Computed values

Sr2LuSbO6 [Fm-3m, #225], compare: structure by PBE against the same structure → energy in PBE above the lower structure in its try's report 42 meV per atom